Simulation summary

Cs2P3 (Fmmm, No. 69), gap: HSE06, wavelength: 589, thickness: 500
functional: an independent-particle absorption spectrum (r²SCAN, shifted to HSE06's gap)
computed height of the onset of absorption above the band gap: 0.43 eV
refractive index at 589 nm: 3.36
birefringence at 589 nm: 2.388

lithium metaborate (LiBO2) (I-42d, No. 122), gap: G0W0, wavelength: 589, thickness: 500
functional: an independent-particle absorption spectrum (r²SCAN, shifted to G0W0's gap)
computed height of the onset of absorption above the band gap: 1.09 eV
spread of the onset of absorption between polarisations: 0.15 eV
absorption coefficient at 589 nm: 0.00 per μm
limiting solar efficiency of a film 500 nm thick: 0.0 %
refractive index at 589 nm: 1.61
birefringence at 589 nm: 0.008

beta-cadmium(II) oxalate, gap: HSE06, wavelength: 589, thickness: 500
functional: an independent-particle absorption spectrum (r²SCAN, shifted to HSE06's gap)
computed height of the onset of absorption above the band gap: 0.09 eV
spread of the onset of absorption between polarisations: 0.24 eV
absorption coefficient at 589 nm: 0.00 per μm
limiting solar efficiency of a film 500 nm thick: 0.0 %
refractive index at 589 nm: 1.74
birefringence at 589 nm: 0.311